First-principles data

HSE predicts that B5N2P2As (space group I-4m2) (at 7.5 GPa) has a calculated band gap of 1.02 eV.
r²SCAN predicts that MnPd2Pb (space group Fm-3m) (+1.2% biaxial strain in the (001) plane) has a calculated band gap of 0.00 eV.